Computed values

InGaP₂ (#160), neutral P antisite on the In site (P_In) (site 1 of 4), cell size N_atoms = 48 by r2SCAN => mean radial displacement of the defect's first coordination shell (positive outward) -0.079 Å, largest atomic shift in the host crystal 0.195 Å
MgYAl (#194), (10-10)-oriented surface, 4.4 Å thin film by HSE06 (remark: doubtful: it includes the strain energy of another functional's geometry) => surface formation energy 1.41 J/m2
TaSn₃S₇Se (#156), neutral missing S atom (V_S) (site 5 of 7), 36-site supercell, all Δμ = 0 relative to the elemental phases by rev-vdW-DF2 (remark: doubtful: it includes the strain energy of another functional's geometry) => formation enthalpy 1.43 eV
Hg₅SeTe₄ (#8) by PBEsol (remark: doubtful: it relaxed to a cell whose proportions differ from the given one's by over 8%) => K0 43 GPa
Au₃Cu₂In (#65), (010)-oriented surface, 19.4 Å thin film by PBEsol => workfunction 4.71 eV
HfTi4NbN6 (Pm), neutral N vacancy (next to 1 Hf and 5 Ti), 24-atom cell, from the pure elements by HSE06 (remark: doubtful: it includes the strain energy of another functional's geometry) => formation enthalpy 2.63 eV
GaAlPAs (#156), Ge at the P position (Ge_P), 1 of 9 replaced by sX-LDA (remark: doubtful) => total spin moment per cell 1 μ_B
ScTiAl₆ (#123), neutral Al antisite on the Ti site (Al_Ti), cell size N_atoms = 64 by PBEsol => mean density of states in a window of roughly ±0.4 eV centred on EF 0.418 states/eV per atom
Cu₂GeTe₃ (#44), (010)-oriented surface, 18.8 Å thin film by r2SCAN => avg. NN distance rNN 2.540 Å, film thickness (nucleus to nucleus) 17.17 Å, shortest interatomic distance d_min 2.490 Å
Nb₂CrFeRu₂ (#12) by PBEsol+DMFT => largest paramagnetic-state d-shell local moment at long times 0.745 μ_B, maximum instantaneous local moment of a d shell 2.018 μ_B, m*/m_band 1.449
ZrRuSi (#9), neutral missing Si atom (V_Si) (next to 6 Ru and 3 Zr), cell size N_atoms = 36 by r2SCAN => mean radial displacement of the defect's first coordination shell (positive outward) -0.056 Å, largest atomic shift in the host crystal 0.535 Å
Ti2AlN (P63/mmc) by PBEsol+DMFT => largest paramagnetic-state d-shell local moment at long times 0.087 μ_B, maximum instantaneous local moment of a d shell 1.553 μ_B
HfTiB4 (I-4m2), (100) surface, 9.5 Å film by LDA => workfunction 4.81 eV
Co₂NiCu₃ (#156), (11-20)-oriented surface, 3.7 Å thin film by r2SCAN => workfunction 4.34 eV
ScTl₂BiS₄ (#10), neutral S antisite on the Bi site (S_Bi), 32-site supercell, all Δμ = 0 relative to the elemental phases by PBEsol => formation enthalpy 2.53 eV
Ti8N4O (P-4m2), neutral N vacancy (site 3 of 3), 26-atom cell, from the pure elements by LDA (remark: doubtful: it includes the strain energy of another functional's geometry) => formation enthalpy 5.05 eV
Au₇Cu₂ (#189), (10-10)-oriented surface, 13.3 Å thin film by PBEsol => surface formation energy 1.26 J/m2
Pd₇InSb₂ (#139), (100)-oriented surface, 6.0 Å thin film by HSE06 => workfunction 4.43 eV
Mg2Si (Fm-3m), Pt substituting for Mg, 1 in 16 by AM05 (remark: doubtful: it includes the strain energy of another functional's geometry) => energy of substitution -0.10 eV
Co₂AuCu₃Sn₆ (#149), (11-20)-oriented surface, 7.0 Å thin film by PBEsol => mean density of states in a window of roughly ±0.2 eV centred on EF 0.503 states/eV per atom
α-MoO₃, Ge at the O position (Ge_O) (site 1 of 3), doped with 8.33% germanium by rVV10 (remark: doubtful) => calculated largest eigenvalue gap in the neighborhood of the Fermi level 1.401 eV [lab value: undoped MoO3 (Pnma): optical gap 3.0 eV (optical absorption)]
La₃PAs₂ (#71), (001)-oriented surface, 6.4 Å thin film by BEEF-vdW => mean density of states in a window of roughly ±0.2 eV centred on EF 0.568 states/eV per atom
RuPS (#14), (100)-oriented surface, 16.0 Å thin film by r2SCAN => ionization potential (IP) 5.31 eV
Zr₂Sn₂S₇Se (#6) by PET-MAD-S 1.6+D3(BJ) (machine-learned potential) => frequency of the lowest Γ-point optical mode (negative values denote imaginary frequencies) 56.34 cm^-1
Ti₂GeO₆ (#21) by LDA (remark: doubtful: the cell and its end members may not have kept one structure) => ΔH_mix relative to TiO₂ (P6222) and GeO₂ (P6222) -17.42 meV atom⁻¹
MgCd₂Hg₂Te₅ (#8), neutral Hg self-interstitial (Hgᵢ), 30-site supercell, all Δμ = 0 relative to the elemental phases by PBEsol => formation enthalpy 0.98 eV
CdHgS₂, slab cut parallel to the (100) plane, around 10 Å thick, {110} surface in the parent cubic setting, substitutional Te on the outermost S sites by r2SCAN => ionization potential (IP) 4.94 eV
AuN₂Se (#2) by HSE06+D3(BJ) => atomic volume 22.8 Å3/atom
Y₃Zn₂Ga (#123) by r2SCAN => atomic volume 22.7 Å3/atom
TiHfCN (P4/mmm), (110) surface, 4.4 Å film by BLYP => mean density of states in a window of roughly ±0.2 eV centred on EF 0.340 states/eV per atom
BaMg2AuAg (I4mm), (100) surface, 8.9 Å film by PBEsol => workfunction 3.33 eV
PbGe₈C (#8) by GFN1-xTB (tight binding) => calculated energy band gap 0.00 eV